{"formula": "TiSnS3Se", "case": "sheet", "xc": "r2SCAN meta-GGA", "lattice constant a [Å]": 3.585, "lattice constant b [Å]": 6.349, "height between the outermost atoms [Å]": 3.016}
{"formula": "tetragonal Ga3Al3P4As2", "sg": "P-4m2, no. 115", "case": "neutral copper at an interstitial site (Cu(i)), 24-atom supercell, elemental reference states", "xc": "r²SCAN+D4", "defect formation energy [eV]": 2.12}
{"formula": "PdAgF4", "sg": "C2/c", "xc": "vdW-DF3-opt1", "density of states within about 0.4 eV of the Fermi level [states/eV per atom]": 0.519}
{"formula": "tetragonal Mg6CrNiO8", "sg": "P4/mmm, no. 123", "case": "neutral oxygen vacancy (V(O)) (next to 4 Mg and 2 Ni), simulation box of 32 atoms", "xc": "r2SCAN meta-GGA", "density of states within about 0.4 eV of the Fermi level [states/eV per atom]": 0.080, "spin polarisation near the Fermi level [%]": 12.69, "net spin moment of the cell [μB]": 10.05, "largest spin moment on one atom [μB]": 3.046}
{"formula": "rhombohedral YAgOSe", "sg": "R-3m, no. 166", "case": "bromine-for-selenium substitution (Br(Se)), 1 out of 8", "xc": "TASK", "theoretical widest gap near the Fermi level [eV]": 0.798, "theoretical gap between filled and empty levels [eV]": 0.000}
{"formula": "rhombohedral RuCoNi2 (11-20)", "sg": "R-3m, no. 166", "case": "6.3 Å thick layer", "xc": "HSE06 hybrid DFT", "net moment [μB/atom]": 1.25}
{"formula": "tetragonal TaMoO4 (110)", "sg": "I41md, no. 109", "case": "4.9 Å thick layer", "xc": "r2SCAN meta-GGA", "theoretical band gap [eV]": 0.00}
{"formula": "orthorhombic SrZnO2 (010)", "sg": "Pnma, no. 62", "case": "5.0 Å thick layer", "xc": "HSE12", "electron affinity [eV]": 2.16}
{"formula": "orthorhombic Sc3Zr", "sg": "Pmmn, no. 59", "xc": "MACE-MPA-0 (machine-learned potential)", "shear modulus (Hill average) [GPa]": 40.41, "Young's modulus (Hill average) [GPa]": 96.23, "Poisson's ratio (Hill average)": 0.191, "longitudinal speed of sound in a polycrystal [km/s]": 5.132, "transverse speed of sound in a polycrystal [km/s]": 3.172, "elastic Debye temperature [K]": 364.3}
{"formula": "Mg3Pb4Se7", "sg": "C2/m", "xc": "DFT (PBEsol)", "hole mass (harmonic mean over directions) [m_e]": 0.306, "shear modulus (Hill average) [GPa]": 28.80, "Young's modulus (Hill average) [GPa]": 73.13, "Poisson's ratio (Hill average)": 0.270, "longitudinal speed of sound in a polycrystal [km/s]": 3.645}
{"formula": "LaAuS2", "sg": "Pmma", "case": "(001) surface, 5.8 Å film", "xc": "r²SCAN+rVV10+SOC", "electron affinity [eV]": 3.09}
{"formula": "orthorhombic CaPdCd (100)", "sg": "Pnma, no. 62", "case": "10.8 Å thick layer", "xc": "optB88-vdW", "work function [eV]": 4.22}
{"formula": "Zr4TiIn3", "sg": "I4/mmm", "case": "(100) surface, 4.3 Å film", "xc": "HSE03", "remark": "doubtful: it includes the strain energy of another functional's geometry", "surface energy [J/m2]": 1.44}
{"formula": "tetragonal Al2SiTe (110)", "sg": "I-42d, no. 122", "case": "10.5 Å thick layer", "xc": "optB88-vdW", "electron affinity [eV]": 4.40}
{"formula": "orthorhombic Hf2TaNbGe2 (001)", "sg": "Immm, no. 71", "case": "7.3 Å thick layer", "xc": "N12", "density of states within about 0.2 eV of the Fermi level [states/eV per atom]": 0.623}
{"formula": "tetragonal TiPd4Ni3Ge4", "sg": "P-42m, no. 111", "xc": "r2SCAN meta-GGA", "energy of formation [eV/atom]": -0.35}